SiHCl3(ads) → SiHCl2(ads) + Cl(ads) on the Mo(321) surface was studied in harmonic transition-state theory on rev-vdW-DF2 (remark: this method missed its lab check on barriers; it probably has a faster way to split; the saddle is mainly another motion than the bond's breaking; further bonds break past the saddle), where its log10(kf/s⁻¹) at 200 °C equals 10.2, its log10(kf/s⁻¹) at 300 °C equals 10.6, its log10(kf/s⁻¹) at 400 °C equals 10.8, its log10 of the reverse rate constant in s⁻¹ at 300 °C, per site at unit coverages equals -20.5 and its log10 of the fraction of gas-phase collisions with the surface that lead to reaction at 300 °C equals 0.0.
Within harmonic transition-state theory on RPBE//rev-vdW-DF2, the reaction CH3N* → CH3* + N* on Ru(10-15) is found to have a log10(kf/s⁻¹) at 200 °C of -0.9, a log10(kf/s⁻¹) at 300 °C of 1.6, a log10(kf/s⁻¹) at 400 °C of 3.4 and a log10 of the reverse rate constant in s⁻¹ at 300 °C, per site at unit coverages of -3.1.